cubic niobium(III) nitride (NbN) (Fm-3m), pure shear stress on the (001) plane in the [110] direction by PBEsol (remark: in r2SCAN the structure is unstable, or nearly so, even before it's strained) => true shear stress τ at γ = 1.4% 0.98 GPa, true shear stress τ at γ = 3.5% 2.66 GPa, true shear stress τ at γ = 7% 6.02 GPa, true shear stress τ at γ = 10.5% 8.77 GPa, true shear stress τ at γ = 14% 10.9 GPa, true shear stress τ at γ = 15.8% 11.2 GPa
cubic elemental rhodium (Rh) (Fm-3m), pure shear stress on the (111) plane in the [1-10] direction by PBEsol => true shear stress τ at γ = 1.4% 2.14 GPa, true shear stress τ at γ = 3.5% 5.26 GPa, true shear stress τ at γ = 7% 10.0 GPa, true shear stress τ at γ = 10.5% 13.7 GPa, true shear stress τ at γ = 12.2% 14.9 GPa, true shear stress τ at γ = 14% 15.5 GPa
orthorhombic titanium disilicide (TiSi2) (Fddd), C54 phase, b < a < c, (001)[010] shear, all other stress components relaxed by RPBE => true shear stress τ at γ = 21% 18.5 GPa
Si (Fd-3m), ordered alloy with Pb on 1 of 16 Si sites, neutral Si15Pb cell of symmetry F-43m, in shear on (111) along [11-2], other stresses relaxed by r²SCAN => true shear stress τ at γ = 1.4% 0.75 GPa, true shear stress τ at γ = 3.5% 1.81 GPa, true shear stress τ at γ = 7% 3.37 GPa, true shear stress τ at γ = 10.5% 4.63 GPa, true shear stress τ at γ = 14% 5.60 GPa, true shear stress τ at γ = 17.5% 6.26 GPa
Ta (Im-3m), in shear on (112) along [11-1], other stresses relaxed by PBEsol => true shear stress τ at γ = 35% 14.2 GPa, true shear stress τ at γ = 38.5% 14.7 GPa, true shear stress τ at γ = 42% 14.8 GPa, true shear stress τ at γ = 45.5% 14.5 GPa
aluminium nitride (AlN) (P63mc), ordered alloy with Sc on 1 of 2 Al sites, WZ, AlScN2 cell, P3m1, net charge 0, full Sc (0001) planes, pure shear on the (10-10)[-12-10] slip system, other σij relaxed by r²SCAN => true shear stress τ at γ = 17.5% 8.35 GPa, true shear stress τ at γ = 19.2% 8.02 GPa, true shear stress τ at γ = 21% 7.30 GPa
indium monophosphide (InP) (F-43m), ordered alloy with Ga on 1 of 4 In sites, neutral In3GaP4 supercell, space group P-43m, (111)[11-2] shear, all other stress components relaxed by r²SCAN => true shear stress τ at γ = 21% 4.27 GPa, true shear stress τ at γ = 24.5% 4.61 GPa, true shear stress τ at γ = 28% 4.90 GPa, true shear stress τ at γ = 31.5% 5.10 GPa, true shear stress τ at γ = 35% 5.22 GPa, true shear stress τ at γ = 38.5% 5.29 GPa
tetragonal tungsten silicide (WSi2) (I4/mmm), C11b structure, (110)[1-11] shear, all other stress components relaxed by PBEsol => true shear stress τ at γ = 21% 28.0 GPa, true shear stress τ at γ = 24.5% 28.6 GPa, true shear stress τ at γ = 28% 27.8 GPa
Ru (P63/mmc), in shear on (10-10) along [0001], other stresses relaxed by RPBE => true shear stress τ at γ = 14% 16.9 GPa, true shear stress τ at γ = 14.9% 16.3 GPa, true shear stress τ at γ = 15.8% 14.9 GPa, true shear stress τ at γ = 17.5% 9.31 GPa
cubic carbon (C) (Fd-3m), relaxed (111)[11-2] shear, constant hydrostatic P = 4 GPa, stress and strain measured from the pressurized state by PBEsol => true shear stress τ at γ = 1.4% 6.95 GPa, true shear stress τ at γ = 3.5% 17.0 GPa, true shear stress τ at γ = 7% 32.8 GPa, true shear stress τ at γ = 10.5% 47.2 GPa, true shear stress τ at γ = 14% 60.0 GPa, true shear stress τ at γ = 17.5% 71.2 GPa
GaAs (F-43m), in shear on (110) along [1-10], other stresses relaxed by r²SCAN => true shear stress τ at γ = 1.4% 0.46 GPa, true shear stress τ at γ = 3.5% 1.16 GPa, true shear stress τ at γ = 7% 2.29 GPa, true shear stress τ at γ = 10.5% 3.35 GPa, true shear stress τ at γ = 14% 4.32 GPa, true shear stress τ at γ = 17.5% 5.17 GPa
Ga2O3 (C2/m), β-gallia-type structure, axes b < c < a, β = 104°, in shear on (100) along [00-1], other stresses relaxed by PBEsol => true shear stress τ at γ = 1.4% 1.04 GPa, true shear stress τ at γ = 3.5% 2.61 GPa, true shear stress τ at γ = 7% 5.22 GPa, true shear stress τ at γ = 10.5% 7.78 GPa, true shear stress τ at γ = 14% 10.2 GPa, true shear stress τ at γ = 17.5% 12.5 GPa
hexagonal titanium (Ti) (P63/mmc), pure shear stress on the (0001) plane in the [2-1-10] direction by PBEsol (remark: in r2SCAN the structure is unstable, or nearly so, even before it's strained; sensitive to the electronic smearing) => true shear stress τ at γ = 1.4% 0.59 GPa, true shear stress τ at γ = 3.5% 1.45 GPa, true shear stress τ at γ = 7% 2.78 GPa, true shear stress τ at γ = 10.5% 3.89 GPa, true shear stress τ at γ = 14% 4.72 GPa, true shear stress τ at γ = 17.5% 5.11 GPa
cubic titanium(III) nitride (TiN) (Fm-3m), pure shear stress on the (001) plane in the [110] direction by r²SCAN => true shear stress τ at γ = 1.4% 2.58 GPa, true shear stress τ at γ = 3.5% 6.39 GPa, true shear stress τ at γ = 7% 12.5 GPa, true shear stress τ at γ = 10.5% 18.5 GPa, true shear stress τ at γ = 14% 24.2 GPa, true shear stress τ at γ = 17.5% 29.3 GPa
SiO2 (P3121), α-quartz structure, in shear on (01-11) along [2-1-10], other stresses relaxed by PBEsol (remark: the indices depend on the axes' setting, which may be turned 180° about c from the usual one) => true shear stress τ at γ = 1.4% 0.35 GPa, true shear stress τ at γ = 3.5% 0.86 GPa, true shear stress τ at γ = 7% 1.89 GPa, true shear stress τ at γ = 10.5% 3.17 GPa, true shear stress τ at γ = 14% 4.78 GPa, true shear stress τ at γ = 17.5% 6.64 GPa
hexagonal carborundum (SiC) (P63mc), 4H phase, sheared along [-12-10] on (10-10), remaining stresses zero by PBEsol => true shear stress τ at γ = 21% 31.0 GPa, true shear stress τ at γ = 24.5% 32.5 GPa, true shear stress τ at γ = 28% 32.8 GPa, true shear stress τ at γ = 31.5% 32.0 GPa
MoSi2 (I4/mmm), C11b structure, in shear on (110) along [1-11], other stresses relaxed by RPBE => true shear stress τ at γ = 1.4% 2.45 GPa, true shear stress τ at γ = 3.5% 6.07 GPa, true shear stress τ at γ = 7% 11.8 GPa, true shear stress τ at γ = 10.5% 16.8 GPa, true shear stress τ at γ = 14% 21.0 GPa, true shear stress τ at γ = 17.5% 24.2 GPa
gallium mononitride (GaN) (P63mc), ordered alloy with Al on 1 of 8 Ga sites, wurtzite phase, neutral Ga7AlN8 cell with P3m1 symmetry, sheared on the (10-10) plane in the [-12-10] direction, all other stresses relaxed to zero by RPBE => true shear stress τ at γ = 1.4% 1.46 GPa, true shear stress τ at γ = 3.5% 3.63 GPa, true shear stress τ at γ = 7% 7.11 GPa, true shear stress τ at γ = 10.5% 10.3 GPa, true shear stress τ at γ = 14% 13.1 GPa, true shear stress τ at γ = 17.5% 15.4 GPa
LiTaO3 (R3c), LiNbO3-type structure, in shear on (01-12) along [0-111], other stresses relaxed by RPBE => true shear stress τ at γ = 1.4% 1.07 GPa, true shear stress τ at γ = 3.5% 2.67 GPa, true shear stress τ at γ = 7% 5.29 GPa, true shear stress τ at γ = 10.5% 7.56 GPa, true shear stress τ at γ = 12.2% 8.30 GPa, true shear stress τ at γ = 12.9% 8.42 GPa
Cu (Fm-3m), in shear on (001) along [110], other stresses relaxed by r²SCAN (remark: past the first instability in r2SCAN) => true shear stress τ at γ = 17.5% 10.0 GPa, true shear stress τ at γ = 21% 10.3 GPa, true shear stress τ at γ = 24.5% 10.3 GPa, true shear stress τ at γ = 28% 9.83 GPa
hexagonal zirconium boride (ZrB2) (P6/mmm), AlB2-type phase, under pure shear stress on (10-11) along [-12-10] by PBEsol => true shear stress τ at γ = 21% 43.8 GPa, true shear stress τ at γ = 24.5% 46.8 GPa, true shear stress τ at γ = 26.5% 47.4 GPa, true shear stress τ at γ = 28% 47.2 GPa, true shear stress τ at γ = 28.9% 46.5 GPa, true shear stress τ at γ = 29.8% 45.1 GPa
cubic nickel monoaluminide (NiAl) (Pm-3m), pure shear stress on the (123) plane in the [-1-11] direction by RPBE => true shear stress τ at γ = 21% 5.33 GPa, true shear stress τ at γ = 24.5% 5.94 GPa, true shear stress τ at γ = 28% 6.43 GPa, true shear stress τ at γ = 31.5% 6.97 GPa, true shear stress τ at γ = 35% 7.23 GPa, true shear stress τ at γ = 38.5% 7.42 GPa
cubic ruthenium monoaluminide (RuAl) (Pm-3m), pure shear stress on the (123) plane in the [-1-11] direction by PBEsol => true shear stress τ at γ = 1.4% 1.37 GPa, true shear stress τ at γ = 3.5% 3.39 GPa, true shear stress τ at γ = 7% 6.63 GPa, true shear stress τ at γ = 10.5% 9.64 GPa, true shear stress τ at γ = 14% 12.3 GPa, true shear stress τ at γ = 17.5% 14.4 GPa
cubic magnesium monoxide (MgO) (Fm-3m), pure shear stress on the (001) plane in the [110] direction by RPBE => true shear stress τ at γ = 21% 20.5 GPa, true shear stress τ at γ = 24.5% 20.2 GPa, true shear stress τ at γ = 28% 18.3 GPa